amorphous MgSiO3, one triplet O2 molecule by r2SCAN on r2SCAN+rVV10 geometries (remark: not checked against measurements; a learned potential made the glass; the search can miss sites where the gas takes an electron or reacts) → solution energy at the most stable site (relative to the free gas, negative if bound, median of 5 cells) 0.29 eV
GeSe₂ in the amorphous state, one HCl molecule by PBE0-D3(BJ) on r2SCAN+rVV10 geometries (remark: not checked against measurements; a learned potential made the glass; in some cells counted from a lower form of the glass) → solution energy at the most stable site (relative to the free gas, negative if bound, median of 5 cells) -0.49 eV